Crystal	Symmetry	Case	Functional	Remark	Result	observed
NbIrCo4	F-43m	Ni substituting for Co, 1 in 16	HSE06 hybrid DFT	-	total spin magnetic moment of the cell 30.96 μ_B; maximum site-projected spin moment 2.213 μ_B	-
Hf-Ru-Ga compound HfRuGa5	P4/mmm	Sc_Hf, 1 in 4	OFR2	-	density of states within about 0.4 eV of the Fermi energy 0.346 states/eV per atom	-
Ba2ZnAsSb	P21/m	(010) surface, 11.5 Å film	MACE-MPA-0 (machine-learned potential)	-	E_surf 0.58 J m-2	-
RbSnCl2I	P-1	(110) face, 18.4 Å film	sX-LDA	-	theoretical direct band gap 3.112 eV	-
4Hb-TaS2	P6_3/mmc	-	r2SCAN+D3(BJ)	-	a-axis length 3.341 angstrom; length of lattice vector c 23.76 angstrom	a = 3.332, c = 23.62 Å (4Hb)
CaGeO3 perovskite	Pnma	substitutional vanadium on the germanium site, 1 in 8	r2SCAN meta-GGA	-	energy of substitution -2.71 eV	-
D022 VAl3	I4/mmm	Hf_Al (site 2 of 2), 1 in 27	optB88-vdW	-	density of states within about 0.4 eV of the Fermi energy 0.365 states/eV per atom	-
zirconium molybdenum nitride ZrMoN	P4/nmm	(100) face, 8.0 Å film	DFT-LDA	doubtful: it includes the strain energy of another functional's geometry	E_surf 3.27 J m-2	-
CoPd2Ni4	R3m	-	DFT (PBEsol)	-	ΔEf 0.09 eV per atom	-
C49-TiSi2	-	Mo_Ti, 25% Mo	rev-vdW-DF2	-	density of states within about 0.4 eV of the Fermi energy 0.412 states/eV per atom	-
BaCa3Ge2	Pmc21	(010) surface, 9.0 Å film	HSE06 hybrid DFT	-	ionization potential 2.88 eV	-
manganese gallium oxide MnGa2O4	I-4	Au_Mn, 1 in 5	r2SCAN meta-GGA	-	total spin magnetic moment of the cell 19 μ_B; maximum site-projected spin moment 4.213 μ_B	-